r2SCAN+rVV10//rev-vdW-DF2 run on ring-C6 adsorbed on Al/Ir-terminated IrAl(110), ring-C6: a ring of bare carbon atoms (remark: the same calculation in rev-vdW-DF2 missed its lab check) finished: ΔEf [CH4(g)/H2(g) reference] = 13.56 eV
rev-vdW-DF2 run on Ru(dmbd)(CO) adsorbed on Ru/Si-terminated CsCl-type RuSi(110), dmbd: 2,3-dimethylbutadiene (remark: this method missed its lab check) finished: reaction energy to form it from solid ruthenium and gaseous CH4, H2O and H2 = 5.86 eV
RPBE//rev-vdW-DF2 run on cyclo-CH2CHCHCHCHCH adsorption structure on Ir(211) (remark: the same calculation in rev-vdW-DF2 missed its lab check) finished: ΔEf [CH4(g)/H2(g) reference] = 5.60 eV
optB88-vdW//rev-vdW-DF2 run on CCHOH_ads on ruthenium (0001) (remark: the same calculation in rev-vdW-DF2 missed its lab check) finished: energy of formation from CH4(g), H2O(g) and H2(g) = 1.89 eV
optB88-vdW//rev-vdW-DF2 run on CH2CCHCH_ads on rhodium (111) (remark: the same calculation in rev-vdW-DF2 missed its lab check) finished: ΔEf [CH4(g)/H2(g) reference] = 3.48 eV
optB88-vdW//rev-vdW-DF2 run on Al/Co-terminated CoAl(110) with adsorbed CH3N(C)CH2CH (remark: the same calculation in rev-vdW-DF2 missed its lab check; the program warned about an electronic state) finished: energy of formation from CH4(g), NH3(g) and H2(g) = 3.91 eV
rev-vdW-DF2 run on surface-bound CH3C(CH2)CH2 on silicon-terminated tetragonal MoSi2(112) (remark: this method missed its lab check) finished: ΔEf [CH4(g)/H2(g) reference] = 2.40 eV
HSE06 (relaxed in HSE06) run on amorphous gallium zinc oxide (1:2 Ga:Zn) with one O replaced by F, site: O, original bonds: Zn 1.90/1.92/1.95/2.04 Å, Fermi level: CBM, reference states: ½F2 and ½O2 (remark: a learned potential made the glass; not checked against measurements; one site in one model; the ion has left its site, so it's more like an interstitial near a neutral vacancy) finished: energy required to form the defect in charge state -1 = 0.02 eV